1. La3YS6 (P3m1): HSE frequency of the lowest Γ-point optical mode (negative values denote imaginary frequencies) 52.98 cm^-1
2. GaAlNP (Pmc21): MS0 orientationally averaged effective hole mass (harmonic average) 0.499 m_e
3. CsKScBiSe4 (P2/m): PET-OMAD-S (machine-learned potential) enthalpy of formation -1.19 eV atom⁻¹
4. RuRh2Ga3 (P4/mmm): PET-OMat-S (machine-learned potential) frequency of the lowest Γ-point optical mode (negative values denote imaginary frequencies) 78.02 cm^-1